Simulation summary

## aminated m-HfO₂(001) (3.8 μ-NH₂ nm⁻², 3.8 μ-OH nm⁻²), reacted CO2 (turned into CH2NO2 (with NH2 from the slab, on Hf)), adsorbed at a surface density of 0.95 × 10¹⁴ per cm²
r2SCAN on r2SCAN+rVV10 geometries results
remark: the surface is metastable, as it has a lower form; other products may be lower
ΔE_vac relative to the adsorbate-free surface: -0.23 eV

## hydroxylated wurtzite ZnO(0001) (5.6 bridging OH/nm²), intact adsorbed BF3, adsorbed at a surface density of 0.92 × 10¹⁴ per cm²
r2SCAN on r2SCAN+rVV10 geometries results
remark: the slab has an unscreened polarization field; a bond of the surface opens
ΔE_vac relative to the adsorbate-free surface: 1.72 eV